DFT results

Sc₃GaN₄ (C2/m), at the lattice parameters of Sc₃InN₄ | PBEsol (remark: without LO-TO splitting) | highest Γ-point phonon frequency: 592 cm-1
SiSn (Imm2) | PET-OMAD-S (machine-learned potential) (remark: without LO-TO splitting) | highest Γ-point phonon frequency: 412 cm-1
AgIn (C2/m), (001) plane strained biaxially by +3%, remaining dimensions unchanged | PBEsol (remark: without LO-TO splitting) | highest Γ-point phonon frequency: 144 cm-1
VSnS₄ (Cmmm) | PET-OMat-S (machine-learned potential) (remark: without LO-TO splitting) | highest Γ-point phonon frequency: 356 cm-1